Calculated properties

* K₄CuAgP₂ (C2/m, No. 12): PBE calculated lowest direct bandgap 1.254 eV
* CuPt-type InAlP₂, (0001) in-plane biaxial strain of -1.2%: HSE06@PBE calculated lowest direct bandgap 2.409 eV; vs measured: Al0.5In0.5P (alloy, F-43m): smallest direct gap = 2.61 eV (film, 6e+17 carriers per cm³, p-type cladding layer in laser structure, photoreflectance)
* HfSnS₂Se₂ (Pm, No. 6), +2.4% (100) biaxial strain, out-of-plane dimension fixed: vdW-DF (remark: doubtful: the gap is so narrow that the bands may be crossed or inverted) calculated lowest direct bandgap 0.366 eV
* Ge₃Si (R3m, No. 160): HSE06 calculated lowest direct bandgap 0.886 eV